- orthorhombic Al2Pd5Ge (Pbam, No. 55): DFT (r2SCAN) abs(C_Q) for Ge 30.7 MHz, highest nuclear quadrupole resonance frequency of germanium 5.02 MHz